| Crystal | Symmetry | Case | Method | Remark | E_vac − E_VBM [eV] |
|---|---|---|---|---|---|
| K2HgTe2 | C2/m | (010) surface plane, 7.0 Å film | HSE06 | - | 5.3 |
| CdZn2S3 | R3m | (11-20) surface plane, 5.8 Å film | BLYP | - | 5.6 |
| ScSiSe3 | R-3 | sheet, 1 layer | rVV10 | - | 6.2 |
| tin sesquisulfide | - | nanosheet | PBEsol+D3(BJ) | - | 5.6 |
| BaHOBr | Pnma | (010) surface plane, 4.3 Å film | r2SCAN+rVV10 | - | 6.7 |
| ordered InSe0.75S0.25 | - | neutral vacant Se site (site 3 of 6) in a sheet, 32-atom cell | r2SCAN+rVV10 | doubtful | 5.8 |
| Ca2ZrO4 | Pbam | (010) surface, 19.6 Å film | HSEsol | - | 5.8 |
| KTlSe3 | Cmc2_1 | (110) surface plane, 12.0 Å film | WC | - | 4.5 |
| Ca2Cu2PAs | P-6m2 | (11-20) surface plane, 4.1 Å film | BEEF-vdW | - | 4.1 |
| InAl3N2P2 | P3m1 | (11-20) surface plane, 7.0 Å film | PBEsol | - | 5.1 |
| MgCN2 | R-3m | (11-20) surface, 6.5 Å film | SCAN | - | 5.8 |
| CuCd2InS4 | I-42m | (100) surface plane, 5.6 Å film | HSE06 | - | 5.6 |